Computed values

[GGA-PBEsol] PdPtSrO6 in P312, (11-20) slab, 5.2 Å film: surface energy = 1.19 J/m²